interstitial O at the Σ5 (210)[001] symmetric tilt grain boundary in L12 Al3Sc, 0.89 solute atoms per nm²
functional: r2SCAN meta-GGA
minimum O-Al internuclear distance: 1.83 angstrom
minimum O-Sc internuclear distance: 2.20 angstrom
extra boundary-normal displacement of the grains compared with the clean boundary (positive = expansion): 0.05 angstrom